{"compound": "bare Cu(111) surface relative to amorphous SiO2 with 4.1 OH nm⁻²", "system": "initial uptake of tetrakis(ethylmethylamido)hafnium after the inhibitor acetic acid (100 Pa; a full layer wherever it stays), precursor pressure at the surface 10 Pa", "method": "transition-state theory on r²SCAN+rVV10 (no better than guessing on published processes)", "remark": "this method missed its lab check on sticking probabilities; first steps on ideal surfaces, not a film's selectivity; one patch of a glass that a learned potential made; the slab has a lower form; this approach missed its lab check on selectivity; uptake on Cu(111) is rough; uptake on SiO2 is rough", "log10 of the uptake rate on Cu(111) over that on SiO2 (150 °C)": -21.5, "log10 of the uptake rate on Cu(111) over that on SiO2 (250 °C)": -16.7}